Simulation summary

Compound, Symmetry, Case, Functional, Result
VMo3N4, "P-3m1, #164", -, HSE06, formation energy from the elements -0.58 eV/atom
Mo2Ru3Ni, P3m1, +1.5% shear strain between [11-20] and [1-100], r2SCAN, electronic DOS in a window of about ±0.2 eV centered on the Fermi energy 1.015 states/eV per atom; strain energy per atom 0.795 meV/atom; shear stress component 1.279 GPa
TaAs, P-6m2, -, HSE06, atomic volume 17.1 Å^3/atom
BaMgOPo, "P63mc, #186", -, PBEsol, atomic volume 27.7 Å^3/atom